Simulation summary

## gas-phase reaction WF6 + SiH3OH → W(OSiH3)F5 + HF, second reactant: a molecular model of a lone silanol, in its smallest model; surface modeled: silica
PW6B95-D3(BJ)//ωB97X-D3(BJ) results
remark: not checked against measurements
activation enthalpy at 298 K (from separated reactants, singlet path): 53.6 kJ/mol

## the gas-phase reaction Al(CH3CH(CH2)CH3)2(EtCp) → AlH(CH3CH(CH2)CH3)(EtCp) + CH3C(CH2)CH3
optB88-vdW//PBE0-D3(BJ) results
remark: the same calculation in ωB97M-V missed its lab check on main-group barriers
activation enthalpy at 298 K (one step): 108.5 kJ/mol

## vapor-phase conversion of Pt(CH3)2 into PtH(CH3)2(NH2) via NH3 oxidative addition
ωB97M-V//ωB97X-D3(BJ) results
remark: this method missed its lab check on activation energies
activation enthalpy at 298 K (from separated reactants, singlet path): 67.1 kJ/mol

## the gas-phase reaction Al(CH3CH(CH3)O)(CH3)2 + Si(OH)(OSiH3)3 → Al(OSi(OSiH3)3)(CH3CH(CH3)O)(CH3) + CH4, second reactant: a molecular model of a lone silanol; surface modeled: silica
r2SCAN-D4//ωB97X-D3(BJ) results
remark: not checked against measurements
activation enthalpy at 298 K (from separated reactants, singlet path): -54.5 kJ/mol

## the gas-phase reaction Al(CH3)2Cl → Al(CH2)Cl + CH4
rev-vdW-DF2//PBE0-D3(BJ) results
remark: the same calculation in ωB97M-V missed its lab check on main-group barriers
activation enthalpy at 298 K (one step): 303.1 kJ/mol

## protonolysis reaction TiCl4 + HN(CH3)2 → Ti(N(CH3)2)Cl3 + HCl in the gas phase
r2SCAN-D4//ωB97X-D3(BJ) results
remark: the same calculation in ωB97M-V missed its lab check on activation energies
activation enthalpy at 298 K (from separated reactants, singlet path): 33.3 kJ/mol

## gas-phase reaction Al(CH3CH(CH3)O)(C2H5)2 → Al(C2H5)2(CH3) + CH3CHO
rev-vdW-DF2//PBE0-D3(BJ) results
remark: the same calculation in ωB97M-V missed its lab check on main-group barriers; the saddle lies below the separated products
activation enthalpy at 298 K (one step): 138.9 kJ/mol

## vapor-phase conversion of CuCl into CuH(CH3O)Cl via CH3OH oxidative addition
PBE0-D3(BJ)//ωB97X-D3(BJ) results
remark: the same calculation in ωB97M-V missed its lab check on activation energies
activation enthalpy at 298 K (from separated reactants, triplet path): 244.8 kJ/mol

## gas-phase reaction V(NtBu)(OiPr)3 → V(NtBu)(OH)(OiPr)2 + propene
ωB97M(2)//PBE0-D3(BJ) results
remark: not checked against measurements
activation enthalpy at 298 K (one step): 255.8 kJ/mol

## gas-phase reaction VCl4 + NH3 → VCl3(NH2) + HCl
ωB97M(2)//PBE0-D3(BJ) results
remark: not checked against measurements; the barrier from the reactants' complex may be much higher
activation enthalpy at 298 K (one step, from separated reactants): 77.2 kJ/mol

## gas-phase ligand exchange between In(CH3)3 and BCl3 to form In(CH3)2Cl and BCl2CH3
ωB97M-V//ωB97X-D3(BJ) results
remark: not checked against measurements
activation enthalpy at 298 K (from separated reactants, singlet path): 15.5 kJ/mol

## gas-phase protolysis Mo(N(CH3)2)4 + CH3OH → Mo(N(CH3)2)3(CH3O) + HN(CH3)2
PW6B95-D3(BJ)//ωB97X-D3(BJ) results
remark: the same calculation in ωB97M-V missed its lab check on activation energies
activation enthalpy at 298 K (from separated reactants, singlet path): 13.2 kJ/mol

## the gas-phase reaction SiH(CH3)3 → Si(CH3)2 + CH4
ωB97M-V//PBE0-D3(BJ) results
remark: this method missed its lab check on main-group barriers
activation enthalpy at 298 K (one step): 317.6 kJ/mol

## gas-phase reaction Hf(CH3O)3Cp + HOSiH2OSiH2OH → Hf(OSiH2OSiH2OH)(CH3O)2Cp + CH3OH, path: direct proton transfer from the second OH; second reactant: a molecular model of a pair of neighbouring silanols; surface modeled: silica
r2SCAN-D4//ωB97X-D3(BJ) results
remark: not checked against measurements; the saddle lies below the separated products
activation enthalpy at 298 K (from separated reactants, singlet path): -65.0 kJ/mol

## the gas-phase abstraction AlCl3 + CH3 → AlCl2 + CH3Cl
PBE0-D3(BJ)//ωB97X-D3(BJ) results
remark: the same calculation in ωB97M-V missed its lab check on activation energies; the saddle lies below the separated products
activation enthalpy at 298 K (from separated reactants, doublet path): 101.0 kJ/mol

## gas-phase reaction BiH2(iPr) → BiH + C3H8
r2SCAN-D4//PBE0-D3(BJ) results
remark: not checked against measurements; the products need a change of spin
activation enthalpy at 298 K (one step): 136.9 kJ/mol